First-principles data

When the reaction CHCHCHCHCH* → CHCHCH* + C2H2* on Al-terminated NiAl(100) is calculated with optB88-vdW//rev-vdW-DF2 (remark: not checked against measurements), the reaction energy (each species adsorbed separately) is -0.82 eV.
When H stripping from SiHOC(CH<sub>3</sub>)(CHC(CH<sub>3</sub>)(O))* to SiOC(CH<sub>3</sub>)(CHC(CH<sub>3</sub>)(O))* + H* on ScSi(010) with Sc/Si termination (axes c < a < b) is calculated with rev-vdW-DF2 (remark: not checked against measurements), the reaction energy (each species adsorbed separately) is 0.05 eV.
We ran ωB97M-V//r2SCAN+rVV10 on the etch step (*N)2(*NH)SiF + HF(g) + HF(g) → (*N)(*NH)SiF2 + *NH + HF(g) (HF breaking the Si-N back bond (to *N), with a second HF as the proton's relay) on β-phase Si<sub>3</sub>N<sub>4</sub>(0001) with mixed surface termination, 6.0 NH<sub>2</sub> plus 6.0 NH per nm² (1.50 nm² cell) (remark: not checked against measurements) and found that its reaction energy (from the separated reactants to the separated products) is 0.09 eV, its reaction energy (from the separated reactants to the separated products, at the best site found) is -0.24 eV and its reaction energy (from the separated reactants to the adsorbed products, before desorption) is -0.24 eV.
When the bond scission of adsorbed Ni(C<sub>2</sub>H<sub>4</sub>)Cl that gives NiCl* and C<sub>2</sub>H<sub>4</sub>* on the Al-terminated (10-11) surface of Ni<sub>2</sub>Al<sub>3</sub> is calculated with r2SCAN+rVV10//rev-vdW-DF2 (remark: this method puts whole depositions too far uphill; a bond is so stretched that an adsorbate may be little more than its pieces), the reaction energy (each species adsorbed separately) is -0.39 eV.